According to LDA, Sn5Ge3Si4 (P3m1) has a Voigt–Reuss–Hill shear modulus of 33.82 GPa, an isotropic Young's modulus in the Voigt–Reuss–Hill (VRH) scheme of 85.97 GPa, a single-crystal elastic constant C11 of 105.8 GPa, a single-crystal elastic constant C12 of 49.68 GPa and a single-crystal elastic constant C13 of 27.27 GPa.

At the rVV10 level, Pb4SSe3 (Pmm2, no. 25) shows a Voigt–Reuss–Hill shear modulus of 26.04 GPa, an isotropic Young's modulus in the Voigt–Reuss–Hill (VRH) scheme of 65.79 GPa and a Voigt-Reuss-Hill Poisson ratio ν_VRH of 0.263.

According to SevenNet-0 (machine-learned potential), Ba3SiGe2O9 (R-3m, no. 166) has a Voigt–Reuss–Hill shear modulus of 61.13 GPa, an isotropic Young's modulus in the Voigt–Reuss–Hill (VRH) scheme of 155.6 GPa, a single-crystal elastic constant C11 of 202.3 GPa, a single-crystal elastic constant C12 of 79.84 GPa, a single-crystal elastic constant C13 of 46.79 GPa and a single-crystal elastic constant C33 of 279.7 GPa.

According to SevenNet-l3i5 (machine-learned potential), LuPdPb (P-62m, no. 189) has a Voigt–Reuss–Hill shear modulus of 20.14 GPa, an isotropic Young's modulus in the Voigt–Reuss–Hill (VRH) scheme of 56.01 GPa, a single-crystal elastic constant C11 of 117.5 GPa, a single-crystal elastic constant C12 of 77.27 GPa, a single-crystal elastic constant C13 of 74.94 GPa and a single-crystal elastic constant C33 of 90.35 GPa.

At the PET-OMAD-S (machine-learned potential) level, Ta2MoN3 (P-62m, no. 189) shows a Voigt–Reuss–Hill shear modulus of 163.8 GPa, an isotropic Young's modulus in the Voigt–Reuss–Hill (VRH) scheme of 418.6 GPa, a single-crystal elastic constant C11 of 498.6 GPa, a single-crystal elastic constant C12 of 238.0 GPa, a single-crystal elastic constant C13 of 174.2 GPa and a single-crystal elastic constant C33 of 661.8 GPa.

According to PET-OMat-S (machine-learned potential), V4Mn3Mo (Im-3m, no. 229) has a Voigt–Reuss–Hill shear modulus of 99.27 GPa, an isotropic Young's modulus in the Voigt–Reuss–Hill (VRH) scheme of 258.2 GPa, a highest Γ-point phonon frequency of the simulation cell of 333.7 cm^-1, a ΔE_mix vs. Pm-3m VMo and Pm-3m VMn of 44.07 meV/atom, a Voigt-Reuss-Hill Poisson ratio ν_VRH of 0.301 and a longitudinal sound velocity v_l (polycrystalline) of 6.739 km/s.

At the MACE-MPA-0 (machine-learned potential) level, Ba3GeO (Pm-3m) shows a Voigt–Reuss–Hill shear modulus of 21.99 GPa, an isotropic Young's modulus in the Voigt–Reuss–Hill (VRH) scheme of 55.98 GPa, a single-crystal elastic constant C11 of 78.55 GPa, a single-crystal elastic constant C12 of 22.39 GPa, a single-crystal elastic constant C44 of 18.65 GPa and a Voigt-Reuss-Hill Poisson ratio ν_VRH of 0.273.

At the PET-OMat-S (machine-learned potential) level, Cu2In2SeS3 (C2, no. 5) shows a Voigt–Reuss–Hill shear modulus of 23.80 GPa, an isotropic Young's modulus in the Voigt–Reuss–Hill (VRH) scheme of 63.21 GPa, a highest Γ-point phonon frequency of the simulation cell of 291.9 cm^-1, a ΔE_mix vs. I-42d CuInSe2 and I-42d CuInS2 of 2.546 meV/atom, a Voigt-Reuss-Hill Poisson ratio ν_VRH of 0.328 and a longitudinal sound velocity v_l (polycrystalline) of 4.360 km/s.

According to PET-MAD-S 1.6 (machine-learned potential), Hf2ZrPt3Al3 (Amm2, no. 38) (remark: doubtful: it relaxed to a cell whose proportions differ from the given one's by over 8%) has a Voigt–Reuss–Hill shear modulus of 56.64 GPa, an isotropic Young's modulus in the Voigt–Reuss–Hill (VRH) scheme of 151.9 GPa, a highest Γ-point phonon frequency of the simulation cell of 322.0 cm^-1, a ΔE_mix vs. P-62m HfPtAl and P-62m ZrPtAl of -1.059 meV/atom, a Voigt-Reuss-Hill Poisson ratio ν_VRH of 0.341 and a longitudinal sound velocity v_l (polycrystalline) of 4.476 km/s.

At the SevenNet-0 (machine-learned potential) level, InGa3Sb4 (Pm-3m, no. 221) shows a Voigt–Reuss–Hill shear modulus of 19.19 GPa, an isotropic Young's modulus in the Voigt–Reuss–Hill (VRH) scheme of 50.63 GPa, a highest Γ-point phonon frequency of the simulation cell of 134.3 cm^-1, a Voigt-Reuss-Hill Poisson ratio ν_VRH of 0.319, a longitudinal sound velocity v_l (polycrystalline) of 3.319 km/s and a transverse elastic wave velocity in the polycrystal of 1.711 km/s.

According to GGA-PBEsol, LiCuHPS4 (P1) has a Voigt–Reuss–Hill shear modulus of 15.91 GPa, an isotropic Young's modulus in the Voigt–Reuss–Hill (VRH) scheme of 40.93 GPa, a highest Γ-point phonon frequency of the simulation cell of 1818 cm^-1, a Voigt-Reuss-Hill Poisson ratio ν_VRH of 0.286, a longitudinal sound velocity v_l (polycrystalline) of 4.369 km/s and a transverse elastic wave velocity in the polycrystal of 2.393 km/s.

According to LDA, TlCuS (P4/nmm, no. 129) has a Voigt–Reuss–Hill shear modulus of 12.47 GPa, an isotropic Young's modulus in the Voigt–Reuss–Hill (VRH) scheme of 33.97 GPa, a single-crystal elastic constant C11 of 73.60 GPa, a single-crystal elastic constant C12 of 20.19 GPa, a single-crystal elastic constant C13 of 35.44 GPa and a single-crystal elastic constant C33 of 44.77 GPa.